Computed values

## PdNi$_6$Au$_2$In$_3$ (P3m1, #156)
r²SCAN results
remark: doubtful: it includes the strain energy of another functional's geometry
formation energy per atom: 0.02 eV per atom